Calculated properties

[HSEsol, of the electrons alone, at long wavelengths] Al4SiTe4 [I-4]: birefringence = 0.013, real part of the refractive index = 2.816
[HSE06, of the electrons alone, at long wavelengths] Sn2TiSiO6 [R3m]: birefringence = 0.065, real part of the refractive index = 2.484
[r2SCAN, of the electrons alone, at long wavelengths] La6O8(O2) [P-31m]: birefringence = 0.002, real part of the refractive index = 2.081
[r2SCAN, of the electrons alone, at long wavelengths] MgCa2SiF2 [P6_3/mmc]: birefringence = 0.613, real part of the refractive index = 2.505
[r2SCANh, of the electrons alone, at long wavelengths] CdAg2GeS4 [Pmn2_1]: birefringence = 0.080, real part of the refractive index = 2.404
[r2SCAN, of the electrons alone, at long wavelengths] Tl2BiInS4 (thallium bismuth indium sulfide) [C2/m]: birefringence = 0.133, real part of the refractive index = 3.223
[r2SCAN, of the electrons alone, at long wavelengths] CuCaLiSiS4 [P2_1/c]: birefringence = 0.060, real part of the refractive index = 2.259
[r2SCAN, of the electrons alone, at long wavelengths] Sr3TiGeO7 [I4mm]: birefringence = 0.046, real part of the refractive index = 2.095
[r2SCAN, of the electrons alone, at long wavelengths] K2Mg3Te4 (potassium magnesium telluride) [Cm]: birefringence = 0.148, real part of the refractive index = 2.115
[PBE0, of the electrons alone, at long wavelengths] Cs2ErAlO4 [I-4]: birefringence = 0.014, real part of the refractive index = 1.717
[r2SCAN, of the electrons alone, at long wavelengths] Mg3Li2Ge2Te6 [R-3m]: birefringence = 0.440, real part of the refractive index = 3.390
[r2SCAN, of the electrons alone, at long wavelengths] TiBa2RbO4F [I4/mcm]: birefringence = 0.102, real part of the refractive index = 1.819